Simulation summary

- orthorhombic Ca₂AgAu intermetallic (Amm2): r²SCAN electric field gradient V_zz at Au 13.5 ×10²¹ V/m², Au quadrupolar asymmetry parameter η_Q 0.49, magnitude of C_Q(Au) 178 MHz, frequency of the uppermost Au NQR line 92.5 MHz
- orthorhombic HfPt₅ intermetallic (Cmmm): r²SCAN electric field gradient V_zz at Hf 5.33 ×10²¹ V/m², Hf quadrupolar asymmetry parameter η_Q 0.67, magnitude of C_Q(Hf) 434 MHz, frequency of the uppermost Hf NQR line 88.6 MHz